DFT results

Calculations on an Y$_{\mathrm{Si}}$ center in 3C-silicon carbide (charge -1) with DFT (PBEsol) (remark: from a small supercell, whose images affect the defect strongly) yield an Y-C bond length (4 nearest C atoms) of 2.19 Å and an Y–C bond-stretching force constant (4 nearest C neighbours) of 12.5 eV/Å².